Simulation summary

compound  space group  system  measured  theory  remark  net magnetic moment μ [μ_B/atom]
C4 Cr4 V1 Zr1  C2/m, no. 12  -  -  DFT (r2SCAN)  -  0.50
ZrCo4Ga8  I4/mmm  -  -  DFT (PBE)  -  0.00
Co1 Fe2 O6 Sr3  P4/mmm, no. 123  -  -  r²SCAN+rVV10  -  0.80
Co1 Mo1 Ru1 Ti3  P4mm, no. 99  +1% (001) biaxial strain, out-of-plane dimension fixed  -  RPBE  -  0.07
Ni  -  spin-polarized, FM  Ni (Fm-3m): saturation moment per atom = 0.6 μB (bulk value)  DFT (PBE)  -  0.66
Fe1 Na1 Nb2 O6  P4/mmm, no. 123  -  -  LDA+U  -  0.38
Fe1 Sc3 Si3  Pnma, no. 62  -  -  DFT (PBE)  -  0.00
Al2 Co1 Cu1  P4/mmm, no. 123  +1.5% [100] uniaxial strain  -  DFT-LDA  -  0.06
Eu1 S3 Zr1  Pnma, no. 62  -  -  PBE+U  -  1.40
Gd3Ru2Ga  Fd-3m  -  -  PBE+U  -  3.66
RuCo2Cu  C2/m  +2.4% uniaxial strain along [010]  -  DFT (PBEsol)  not the ground state  0.62
Co1 Cu2 Ni9 O16  P-4m2, no. 115  -  -  DFT (r2SCAN)  -  0.04
Al2 La1 O6 Ti1  R32, no. 155  -  -  DFT (r2SCAN)  -  0.10
Mn2 O4 S1  P2/c, no. 13  -  -  revPBE  -  1.43
FeVN2Cl2  P-6m2  +1% uniaxial strain along [1-100]  -  rev-vdW-DF2  -  0.75
Co1 Cu2 Pt3  P3m1, no. 156  -4.5% (11-20) biaxial strain, out-of-plane dimension fixed  -  revPBE  -  0.37
Bi1 O3 Ti1  P4mm, no. 99  -  -  r²SCAN+rVV10  -  0.15
MnSnN2  P3m1  -  -  r²SCAN+rVV10  -  0.72
Cs4 S5 V2  Cm, no. 8  (010) biaxial strain, ε = -2.4%  -  DFT (PBE)  -  0.36
O4 Ru1 Ti1  Cmmm, no. 65  with the lattice vectors of ZrTiO4  -  optB88-vdW  -  0.00
Al1 Bi2 O6 Ru1  P4/mmm, no. 123  at 8 GPa  -  DFT (PBE)  -  0.10
Ga4 Mg1 Ni1  I4/mcm, no. 140  -  -  DFT (PBE)  -  0.00
Co1 Fe2 Ni1  P4/mmm, no. 123  -  -  DFT (PBEsol)  -  1.93
Cu1 Fe1 Se1 Te1  Pmm2, no. 25  -  -  LDA (VWN)  -  0.00